First-principles data

[ωB97M-V/C-PCM//B3LYP-D4] Si-H cleavage by HF₂⁻(aq) in SiH(SiH₃)₂-H (cluster model for Si), 1 explicit waters beyond the reactants, c(etchant) = 1 mol/L, associative (remark: this method missed its lab check; the change with temperature is unreliable; rough, as its top isn't a saddle; with so few waters the barrier may be far off): log10(k_Eyring/s⁻¹) per bond at 80 °C with 1 mol/L etchant = -0.6
[rev-vdW-DF2 with HSE06 band edges] rhombohedral BaTiO₃ (No. 160), substitutional Bi on the Ti site, chemical potentials referenced to the elemental phases (remark: not checked against measurements): formation energy ΔE_f with the Fermi level at the center of the bandgap = 7.58 eV, favoured charge state with the Fermi energy at the middle of the band gap = -1 e
[harmonic transition-state theory on optB88-vdW//rev-vdW-DF2] SiH₂Cl₂* → SiHCl₂* + H* step on Si-terminated NbSi₂(101̄2) at a N(CH₃)₂ precoverage of 3.9 nm⁻², cell cross-section 1.53 nm^2 (remark: the same calculation in rev-vdW-DF2 missed its lab check on clean surfaces' barriers; an adsorbed state may be short-lived; it may split as it lands; the surface itself rearranges; the layer rearranges into a higher form than its reference, and a lower one may exist; getting through the layer probably has a higher barrier): log10(k_1/s⁻¹), forward step, T = 200 °C = 8.7, log10(k_1/s⁻¹), forward step, T = 300 °C = 9.1, log10(k_1/s⁻¹), forward step, T = 400 °C = 9.5
[DD-PBE0 on HSE06 geometries] diamond cubic Si (Fd-3m), interstitial Rh, charge +1, spin 1, about Td symmetry, nucleus: Rh with 10 Si at 2.45 to 2.75 Å, part of the defect and with the most spin: atomic spin population (Voronoi partitioning) = 0.669 electrons
[harmonic transition-state theory on rev-vdW-DF2] *CH₃CH₂OH → *CH₃CHOH + *H on Mo(110) predosed with oxygen to 10.7 atoms nm⁻², cell cross-section 1.12 nm^2 (remark: this method missed its lab check on clean surfaces' barriers; the layer rearranges into a lower form than its reference; the layer has a lower arrangement that the search missed): log₁₀(k_−1/s⁻¹), reverse step, per site with θ = 1 for each reacting adsorbate, T = 300 °C = 3.7
[optB88-vdW//rev-vdW-DF2] the reaction Rh(cod)(Cp)* → Rh(Cp)* + cod* on Rh(111) precovered with 5.1 H per nm², 1.57 nm² cell, cod: 1,5-cyclooctadiene (remark: the same calculation in rev-vdW-DF2 missed its lab check on clean surfaces' barriers; DFT didn't follow the whole path): activation barrier relative to the adsorbed reactant = 1.49 eV
[transition-state theory on RPBE//r²SCAN+rVV10] hydroxylated α-cristobalite SiO₂(101) (4.9 OH/nm², single silanols), etch step (*O)3SiF + HF(g) + H2O(g) → (*O)2SiF2 + *OH + H2O(g) (HF breaking the Si-O back bond, with H2O as the proton's relay; biaxially strained by -4%), supercell cross-section 1.50 nm² (remark: r2SCAN+rVV10 missed its lab check on barriers): log10 of the rate constant in s⁻¹ for reaction from the adsorbed state at 25 °C = -17.9, log10 of the rate constant in s⁻¹ for reaction from the adsorbed state at 250 °C = -5.1, log10 of the rate constant in s⁻¹ for reaction from the adsorbed state at 600 °C = 1.7
[HSE06 on r²SCAN+rVV10 geometries] antipolar orthorhombic (Pbca) Hf₀.₅Zr₀.₅O₂ doped with 6.25 cat.% Li, charge-compensated by oxygen vacancies on 4.69% of the O sites, zero external stress, random alloy modelled by one Hf₁₅Zr₁₅Li₂O₆₁ SQS (remark: not checked against measurements; the polar phase is strongly distorted): E − E_Pca2_1 = -0.3 meV per formula unit